Computed values

Formula & System & Functional & Remark & Result \\
\hline
Zr-site vacancy in a-Ru$_{50}$Zr$_{50}$ & mean over sites & RPBE on r2SCAN geometries & not checked against measurements; a learned potential made the glass; only 1 site gave a value; sites were chosen for an easy hop of the host's atom & E$_{f}$ (vs. bulk Zr) 2.94 eV \\
Ta(CH$_{3}$CH(CH$_{2}$)CH$_{3}$)F$_{4}$/Al$_{3}$Ta(110) (Al-terminated) & - & RPBE//rev-vdW-DF2 & the same calculation in rev-vdW-DF2 missed its lab check & formation energy referenced to solid Ta and gas-phase CH$_{4}$, HF and H$_{2}$ -1.46 eV \\
Ru(10-15) with adsorbed CH$_{2}$C(C)CC(CH)CH & - & rev-vdW-DF2 & this method missed its lab check & energy of formation from CH$_{4}$(g) and H$_{2}$(g) 7.07 eV \\
H interstitial near the interface of pseudomorphic Al$_{0.25}$Ga$_{0.75}$N with GaN(0001) & 2.7 Å into the GaN from interface 1, the Ga face, (0001), of GaN against Al0.25Ga0.75N, bonded to 1 N at charge +1, bonded to 3 Ga at charge -1, Fermi level at the VBM of GaN, against H2 molecules & HSE06 hybrid DFT & one site in one model; its depth differs with its charge; not checked against measurements & defect formation energy in charge state +1 -0.72 eV \\